Computed values

ab initio molecular dynamics (r2SCAN, at a learned potential's melting point) gives LaNbGe3 in P63/mmc (temperature: melting, phases: both) a volume of the solid at the calculated melting point from ab initio molecular dynamics of 22.04 Å3/atom. ab initio molecular dynamics (r2SCAN, at a learned potential's melting point) predicts that PdZn11 in P63/mmc (temperature: melting, phases: both) has a volume of the solid at the calculated melting point from ab initio molecular dynamics of 14.58 Å3/atom.